Simulation summary

MACE-MPA-0 (machine-learned potential) gives rhombohedral Hf2Zr2SnS10 in R-3m, No. 166 a bulk modulus B_0 of 54 GPa.
DFT (PBE) gives tetragonal Fe2CoNi in P4/mmm, No. 123 (remark: doubtful) a c lattice constant of 5.524 Å.
PBE+D3(BJ) gives hexagonal TiMoSe2Te2 in P-6m2, No. 187 ((0001) in-plane biaxial strain of +0.8%) an average DOS within approximately ±0.2 eV of the Fermi level of 0.455 states/eV per atom, an energy difference ΔE with respect to the unstrained lattice of 0.722 meV per atom and an avg. in-plane stress (+ = tension) of 1.006 GPa.
DFT (PBEsol) predicts that a nanosheet of HfTiS6 (+2% equibiaxial in-plane strain) has a hole effective mass (harmonic mean over directions) of 0.483 m_e, an energy difference ΔE with respect to the unstrained lattice of 6.231 meV per atom and an average in-plane stress (tensile positive) of 2.483 N/m.